vacancy-ordered double perovskite Cs2SnCl6 (space group Fm-3m), +1% biaxial strain in the (001) plane | DFT-r2SCAN | electron effective mass: 0.62 electron masses
ceria (CeO2) (space group Fm-3m), -0.75% biaxial strain in the (001) plane | WC (remark: doubtful) | electron effective mass: 3.20 electron masses
2H-copper indium oxide (space group P63/mmc) | DFT-r2SCAN | electron effective mass: 0.49 electron masses
antifluorite sodium telluride, -0.8% biaxial strain in the (001) plane | WC | electron effective mass: 0.22 electron masses
cubic boron nitride | DFT (LDA) | electron effective mass: 0.38 electron masses
tetragonal MgZn2O3 (space group I-4m2), +3% uniaxial strain along [001] | GLLB-SC | electron effective mass: 0.32 electron masses
C (space group Fd-3m), +0.8% uniaxial strain along [001] | PBE+D4 | electron effective mass: 0.40 electron masses; vs experiment: unstrained C (diamond, Fd-3m): electron mass 0.386 m_e (single crystal, conductivity, time-resolved cyclotron resonance)
cubic VFeBi (space group F-43m) | DFT (LDA) | electron effective mass: 0.53 electron masses